Computed values

At the DFT-PBEsol level, In3GaAl2P6 (P-4m2) shows a v_t (polycrystal) of 3.119 km s⁻¹ and a Debye temperature derived from elastic moduli of 365.4 K. At the DFT-PBEsol level, HfPdSi (C2/m) shows a v_t (polycrystal) of 2.817 km s⁻¹ and a Debye temperature derived from elastic moduli of 372.7 K. According to HISS, Mg4GeSe5 (I4/m) has a v_t (polycrystal) of 3.157 km s⁻¹ and a Debye temperature derived from elastic moduli of 378.3 K. According to MACE-MPA-0 (machine-learned potential), ordered CuTa0.25Nb0.75O3 (C2) has a v_t (polycrystal) of 2.165 km s⁻¹ and a Debye temperature derived from elastic moduli of 295.2 K. At the DFT-PBEsol level, BeZn2S3 (Imm2) shows a v_t (polycrystal) of 3.359 km s⁻¹ and a Debye temperature derived from elastic moduli of 430.6 K. According to DFT-PBEsol, MgIn2Se2Te2 (P1) has a v_t (polycrystal) of 1.640 km s⁻¹ and a Debye temperature derived from elastic moduli of 172.7 K. According to DFT-HSE06, SrAu2Ga (R-3m) has a v_t (polycrystal) of 1.584 km s⁻¹ and a Debye temperature derived from elastic moduli of 182.7 K. According to DFT-PBEsol, PtTiCuAl (P42/mmc) has a v_t (polycrystal) of 2.297 km s⁻¹ and a Debye temperature derived from elastic moduli of 320.0 K. According to DFT-r2SCAN, Ca2MnNi2 (C2/m) has a v_t (polycrystal) of 2.728 km s⁻¹ and a Debye temperature derived from elastic moduli of 335.9 K. According to Stillinger-Weber (force field), ordered Cd0.4Hg0.6S0.2Se0.2Te0.6 (Cm) has a v_t (polycrystal) of 1.656 km s⁻¹ and a Debye temperature derived from elastic moduli of 176.5 K. According to DFT-r2SCAN, EuLaZn3In (P3m1) has a v_t (polycrystal) of 1.935 km s⁻¹ and a Debye temperature derived from elastic moduli of 220.4 K. At the DFT-HSE06 level, ordered Ga0.25Al0.75P0.75Sb0.25 (P3m1) shows a v_t (polycrystal) of 3.642 km s⁻¹ and a Debye temperature derived from elastic moduli of 426.9 K. At the DFT-PBEsol level, AlGa2PO7 (Cm) shows a v_t (polycrystal) of 3.979 km s⁻¹ and a Debye temperature derived from elastic moduli of 600.2 K. According to DFT-PBEsol, Li3Nb3Fe2OsSn3 (Imm2) has a v_t (polycrystal) of 2.968 km s⁻¹ and a Debye temperature derived from elastic moduli of 403.2 K. At the HSEsol level, NbRuIrCo (Pmmm) shows a v_t (polycrystal) of 3.675 km s⁻¹ and a Debye temperature derived from elastic moduli of 513.5 K. At the optB88-vdW level, Ti6IrSb (Pm-3) shows a v_t (polycrystal) of 2.131 km s⁻¹ and a Debye temperature derived from elastic moduli of 280.7 K. At the DFT-PBEsol level, CaPb2WO6 (C2/m) shows a v_t (polycrystal) of 2.031 km s⁻¹ and a Debye temperature derived from elastic moduli of 282.4 K. At the DFT-PBEsol level, ordered Hg0.25Zn0.75S0.5Se0.5 (Pmm2) shows a v_t (polycrystal) of 2.102 km s⁻¹ and a Debye temperature derived from elastic moduli of 249.8 K. At the DFT-PBEsol level, Co3Ag2Ru3 (P3m1) (remark: not the ground state) shows a v_t (polycrystal) of 2.830 km s⁻¹ and a Debye temperature derived from elastic moduli of 400.2 K. According to MACE-MPA-0 (machine-learned potential), Mo5WH6 (P-62m) has a v_t (polycrystal) of 3.333 km s⁻¹ and a Debye temperature derived from elastic moduli of 540.3 K. At the PET-OMAD-S (machine-learned potential) level, Te5Se (P1) shows a v_t (polycrystal) of 1.354 km s⁻¹ and a Debye temperature derived from elastic moduli of 144.7 K. According to DFT-PBEsol, SrMg2Se3 (Immm) has a v_t (polycrystal) of 2.570 km s⁻¹ and a Debye temperature derived from elastic moduli of 297.3 K. According to MACE-MPA-0 (machine-learned potential), K3Na3O2S (Cm) has a v_t (polycrystal) of 2.227 km s⁻¹ and a Debye temperature derived from elastic moduli of 253.0 K. According to DFT-PBEsol, GaAlAs2 (P21/m) has a v_t (polycrystal) of 2.921 km s⁻¹ and a Debye temperature derived from elastic moduli of 338.3 K.